First-principles data

wurtzite GaN (space group P6_3mc), interstitial Fe, charge +2, spin 2, about Cs symmetry, nucleus: Ga with 4 N at 1.89 to 2.06 Å and 1 Fe at 2.52 Å, 2.52 Å from the atom with the most spin, mean of 2 alike by PBEsol on HSE06 geometries -> Voronoi spin population of the atom 0.005 electrons
otherwise H-terminated Si0.5Ge0.5(001)-(2×1), coherently strained to Si (−2.0% strain), reaction SiHCl3(g) → SiHCl2* + Cl* (dissociative adsorption) at the two atoms of one dimer (bare Ge and bare Ge), A = 2.36 nm² per surface cell by HSE06-D3(BJ)//r2SCAN+rVV10 (remark: not checked against measurements; one random arrangement of the alloy) -> ΔE_ads before reaction (negative if bound) -0.62 eV, reaction energy relative to the separated reactants -1.86 eV
OH-terminated amorphous SiO2 (4.1 OH nm⁻²), reaction Al(iBu)3 → AlC8H18* + C4H9* (Al(iBu)3 = triisobutylaluminium), 1.45 nm² periodic slab, gas held at 10 Pa by transition-state theory on r2SCAN+rVV10 (remark: this method missed its lab check on sticking probabilities; one patch of a glass that a learned potential made; the slab has a lower form; with estimated vibrations) -> log10 of the prefactor of the reaction from the adsorbed state in s⁻¹ at 250 °C 11.7, log10 of the first-order rate constant for reaction of the adsorbed species, in s⁻¹, at 250 °C 0.2
Zr monomer on bare TiN(100) by r2SCAN+rVV10 (remark: this method missed its lab check on metal adatoms; the program warned about an electronic state) -> E_ads (vs. isolated atom, negative = bound) -3.481 eV